Calculated properties

r2SCAN meta-GGA run on RbPt₂Cd₃ intermetallic [Cmcm] finished: ρ_calc = 9.17 g/cm³, energy above the lowest-energy combination of other phases = -35 meV/atom, cohesive energy of the solid = 2.90 eV/atom, DOS at the Fermi level = 0.30 per eV per atom
r2SCAN meta-GGA run on ZrTi₄C₅ (zirconium titanium carbide) [R-3m] finished: ρ_calc = 5.30 g/cm³, energy above the lowest-energy combination of other phases = 47 meV/atom, cohesive energy of the solid = 7.19 eV/atom, DOS at the Fermi level = 0.13 per eV per atom
r2SCAN meta-GGA run on WMo [Cmmm] finished: ρ_calc = 14.72 g/cm³, energy above the lowest-energy combination of other phases = 7 meV/atom, cohesive energy of the solid = 6.80 eV/atom, DOS at the Fermi level = 0.46 per eV per atom
r²SCAN+D4 run on C₁₆H₂₀B₂N₂ [P-1] finished: ρ_calc = 1.23 g/cm³, energy above the lowest-energy combination of other phases = 300 meV/atom
r2SCAN meta-GGA run on LiNbO2 [R3m] finished: ρ_calc = 5.69 g/cm³, energy above the lowest-energy combination of other phases = 26 meV/atom, cohesive energy of the solid = 6.00 eV/atom
r2SCAN meta-GGA run on Li₂Cd₃GeTe₄S₂ [P1] finished: ρ_calc = 4.86 g/cm³, energy above the lowest-energy combination of other phases = 58 meV/atom, cohesive energy of the solid = 2.79 eV/atom
r2SCAN meta-GGA run on Ti₄CN₂ [Cmmm] finished: ρ_calc = 5.02 g/cm³, energy above the lowest-energy combination of other phases = 0 meV/atom, cohesive energy of the solid = 6.64 eV/atom, DOS at the Fermi level = 0.32 per eV per atom
r2SCAN meta-GGA run on SrBi₄Ta₂O₁₁Te [Pmc2₁] finished: ρ_calc = 8.91 g/cm³, energy above the lowest-energy combination of other phases = 5 meV/atom, cohesive energy of the solid = 5.34 eV/atom